With r²SCANh, we obtain for Lu2O2Se (lutetium oxyselenide) [No. 164] a calculated lowest direct bandgap of 3.17 eV, a calculated Eg^SOC of 2.93 eV, a ρ_calc of 9.45 g cm⁻³ and an energy relative to the most stable decomposition products of -79 meV atom⁻¹.